Computed values

r2SCAN predicts that La3Ru2Ge4 (space group C2/m) has a per-atom electron population of the occupied Ge(4s) states of 1.4, an occupied Ge 4s band center relative to the Fermi level of -8.56 eV, a per-atom electron population of the occupied Ge(4p) states of 2.7 and an occupied Ge 4p band center relative to the Fermi level of -2.63 eV.

r2SCAN gives Ce2Pt9Al16 intermetallic (space group Immm, #71) a per-atom electron population of the occupied Al(3p) states of 2.1 and an occupied Al 3p band center relative to the Fermi level of -4.13 eV.

r2SCAN predicts that YAgAl intermetallic (space group C2/m, #12) has a per-atom electron population of the occupied Y(4d) states of 2.1, an occupied Y 4d band center relative to the Fermi level of -2.00 eV, a per-atom electron population of the occupied Ag(4d) states of 9.7, an occupied Ag 4d band center relative to the Fermi level of -5.34 eV, a per-atom electron population of the occupied Al(3p) states of 2.6 and an occupied Al 3p band center relative to the Fermi level of -2.28 eV.

r2SCAN gives La2RuPt3Ge4 (space group P-4m2) a per-atom electron population of the occupied Pt(5d) states of 8.9, an occupied Pt 5d band center relative to the Fermi level of -4.14 eV, a per-atom electron population of the occupied Ge(4s) states of 1.4, an occupied Ge 4s band center relative to the Fermi level of -9.23 eV, a per-atom electron population of the occupied Ge(4p) states of 2.7 and an occupied Ge 4p band center relative to the Fermi level of -3.81 eV.

r2SCAN predicts that G-phase Nb6Fe16Si7 (space group Fm-3m, #225) has a per-atom electron population of the occupied Nb(4d) states of 4.3, an occupied Nb 4d band center relative to the Fermi level of -2.29 eV, a per-atom electron population of the occupied Fe(3d) states of 6.8, an occupied Fe 3d band center relative to the Fermi level of -2.72 eV, a per-atom electron population of the occupied Si(3p) states of 3.2 and an occupied Si 3p band center relative to the Fermi level of -4.37 eV.

r2SCAN predicts that Cu2GaAl (space group Pmmn) has a per-atom electron population of the occupied Al(3p) states of 2.4 and an occupied Al 3p band center relative to the Fermi level of -4.98 eV.

r2SCAN gives SmPtSn intermetallic (space group Pnma, #62) a per-atom electron population of the occupied Sm(5d) states of 2.1, an occupied Sm 5d band center relative to the Fermi level of -2.53 eV, a per-atom electron population of the occupied Pt(5d) states of 9.0, an occupied Pt 5d band center relative to the Fermi level of -3.47 eV, a per-atom electron population of the occupied Sn(5s) states of 1.4 and an occupied Sn 5s band center relative to the Fermi level of -7.90 eV.

r²SCAN+rVV10 gives C8H7NO2S (space group P21/c, #14) a per-atom electron population of the occupied N(2p) states of 3.4, a DOS-weighted average of E − E_VBM over occupied N 2p states of -3.09 eV, a per-atom electron population of the occupied S(3p) states of 1.6 and a DOS-weighted average of E − E_VBM over occupied S 3p states of -7.58 eV.

r2SCAN gives Zr12PtIn3 intermetallic (space group P4/mmm, #123) a per-atom electron population of the occupied Zr(4d) states of 3.1, an occupied Zr 4d band center relative to the Fermi level of -1.44 eV, a per-atom electron population of the occupied Pt(5d) states of 8.9, an occupied Pt 5d band center relative to the Fermi level of -3.43 eV, a per-atom electron population of the occupied In(5s) states of 1.1 and an occupied In 5s band center relative to the Fermi level of -6.23 eV.

r2SCAN gives the palladium antimonide Pd7Sb3 (space group C2/m, #12) a per-atom electron population of the occupied Pd(4d) states of 9.4, an occupied Pd 4d band center relative to the Fermi level of -3.13 eV, a per-atom electron population of the occupied Sb(5s) states of 1.6, an occupied Sb 5s band center relative to the Fermi level of -10.29 eV, a per-atom electron population of the occupied Sb(5p) states of 3.2 and an occupied Sb 5p band center relative to the Fermi level of -4.58 eV.

r²SCAN+rVV10 predicts that Ba2SiTe2Se2 (space group P21/m, #11) has a per-atom electron population of the occupied Ba(5p) states of 6.0, a DOS-weighted average of E − E_VBM over occupied Ba 5p states of -12.88 eV, a per-atom electron population of the occupied Si(3p) states of 2.4, a per-atom electron population of the occupied Te(5s) states of 1.8, a DOS-weighted average of E − E_VBM over occupied Te 5s states of -10.27 eV and a per-atom electron population of the occupied Te(5p) states of 4.9.

r²SCAN+rVV10 predicts that the thallium uranium telluride Tl5UTe4 (space group C2/m, #12) has a per-atom electron population of the occupied Te(5s) states of 1.7, an occupied Te 5s band center relative to the Fermi level of -11.21 eV, a per-atom electron population of the occupied Te(5p) states of 4.3 and an occupied Te 5p band center relative to the Fermi level of -2.56 eV.

r²SCAN+rVV10 gives Y2PdTe (space group Cmcm) a per-atom electron population of the occupied Y(4d) states of 2.0, an occupied Y 4d band center relative to the Fermi level of -2.49 eV, a per-atom electron population of the occupied Pd(4d) states of 9.3, an occupied Pd 4d band center relative to the Fermi level of -3.38 eV, a per-atom electron population of the occupied Te(5s) states of 1.6 and an occupied Te 5s band center relative to the Fermi level of -12.34 eV.

r2SCAN gives Mg5AgGa4 intermetallic (space group P4/mmm, #123) a per-atom electron population of the occupied Ag(4d) states of 9.9, an occupied Ag 4d band center relative to the Fermi level of -5.54 eV, a per-atom electron population of the occupied Ga(4s) states of 1.6, an occupied Ga 4s band center relative to the Fermi level of -5.96 eV, a per-atom electron population of the occupied Ga(4p) states of 2.8 and an occupied Ga 4p band center relative to the Fermi level of -3.04 eV.

r²SCAN+rVV10 predicts that LiAlP2S6 (space group C2/c, #15) has a per-atom electron population of the occupied Al(3p) states of 1.7, a per-atom electron population of the occupied P(3p) states of 2.9, a per-atom electron population of the occupied S(3p) states of 4.6 and a DOS-weighted average of E − E_VBM over occupied S 3p states of -2.29 eV.

r2SCAN predicts that the indium tungsten oxide In2WO6 (space group Pnnm, #58) has a per-atom electron population of the occupied O(2p) states of 4.9 and a DOS-weighted average of E − E_VBM over occupied O 2p states of -2.05 eV.